We ran r2SCAN+rVV10 on C4H5FO2 in P21/c and found that its mean Bader charge (C) is 0.54 e, its mean Bader charge (H) is 0.19 e, its mean Bader charge (O) is -1.22 e and its mean Bader charge (F) is -0.68 e.

We ran r2SCAN on LiNbCoGa in F-43m and found that its mean Bader charge (Li) is 0.81 e, its mean Bader charge (Nb) is 0.85 e, its mean Bader charge (Co) is -1.16 e and its mean Bader charge (Ga) is -0.50 e.

We ran r2SCAN on Ca2InSi in P21/m and found that its mean Bader charge (Ca) is 1.37 e, its mean Bader charge (In) is -1.08 e and its mean Bader charge (Si) is -1.65 e.

When Ga8BiAs7 in F-43m is calculated with r2SCAN, the mean Bader charge (Ga) is 0.70 e, the mean Bader charge (Bi) is -0.37 e and the mean Bader charge (As) is -0.75 e.

We ran r2SCAN+rVV10 on Rb2ThCl4F2 in C2/m and found that its mean Bader charge (Rb) is 0.89 e, its mean Bader charge (Th) is 2.75 e, its mean Bader charge (Cl) is -0.75 e and its mean Bader charge (F) is -0.76 e.

We ran r2SCAN on Sr3Y2O6 in I4/mmm and found that its mean Bader charge (Sr) is 1.59 e, its mean Bader charge (Y) is 2.09 e and its mean Bader charge (O) is -1.49 e.

We ran r2SCAN on K3Ag3ZnF8 in R-3m and found that its mean Bader charge (K) is 0.88 e, its mean Bader charge (Ag) is 0.75 e, its mean Bader charge (Zn) is 1.49 e and its mean Bader charge (F) is -0.80 e.

When Nb4Mo2Ga3C3 in C2/c is calculated with r2SCAN, the mean Bader charge (Nb) is 1.32 e, the mean Bader charge (Mo) is 0.77 e, the mean Bader charge (Ga) is -0.54 e and the mean Bader charge (C) is -1.73 e.

When TiTa4B6 in Cmmm is calculated with r2SCAN, the mean Bader charge (Ti) is 1.54 e, the mean Bader charge (Ta) is 1.14 e and the mean Bader charge (B) is -1.02 e.

We ran r2SCAN on Pr3Si2S8I in C2/c and found that its mean Bader charge (Pr) is 2.02 e, its mean Bader charge (Si) is 2.73 e, its mean Bader charge (S) is -1.36 e and its mean Bader charge (I) is -0.62 e.

When Sr2IrC in I-42d is calculated with r2SCAN, the mean Bader charge (Sr) is 1.19 e, the mean Bader charge (Ir) is -1.14 e and the mean Bader charge (C) is -1.24 e.

When MgZr2Ti in P4/mmm is calculated with r2SCAN, the mean Bader charge (Mg) is 1.02 e, the mean Bader charge (Zr) is -0.68 e and the mean Bader charge (Ti) is 0.34 e.